Computed values

bare β-Si3N4 (0001) surface, surface Si atom (bonded to 3 N, and to O of the adsorbate; 0.2 Å below the adsorbate-free surface's top heavy atom; one of 2 alike) beside reacted H2O2 (split into 2 × OH (on Si)), coverage 0.67 × 10¹⁴ cm⁻² / r²SCAN on r²SCAN+rVV10 geometries (remark: the surface is metastable, as it has a lower form; other products may be lower) / ground-state q_Bader(Si) 3.11 e / Bader charge of Si with the core hole (hole charge included) 3.12 e / max–min spread in initial-state Si 2p3/2 chemical shifts among like atoms 0.10 eV
bare silicon (111) in the adatom and rest-atom (2×2) reconstruction, surface Si atom (bonded to 3 Si, and to Al of the adsorbate; 1.1 Å below the adsorbate-free surface's top heavy atom; one of 2 alike) beside reacted AlMe2Cl (split into CH3AlCl (on Si) and CH3 (on Si)), coverage 0.65 × 10¹⁴ cm⁻² / r²SCAN on r²SCAN+rVV10 geometries (remark: the real surface's full reconstruction is left out; other products may be lower) / ground-state q_Bader(Si) -0.38 e / Bader charge of Si with the core hole (hole charge included) -1.51 e
clean (11-20) surface of the 4H polytype of SiC, surface Si atom (bonded to 3 C, and to O of the adsorbate; level with the adsorbate-free surface's top heavy atom; one of 2 alike) beside reacted acetylacetone (enol) (split into C5H7O2 (on C and Si) and H (on C)), coverage 0.93 × 10¹⁴ cm⁻² / r²SCAN on r²SCAN+rVV10 geometries (remark: other products may be lower) / ground-state q_Bader(Si) 2.90 e / Bader charge of Si with the core hole (hole charge included) 2.25 e / max–min spread in initial-state Si 2p3/2 chemical shifts among like atoms 0.23 eV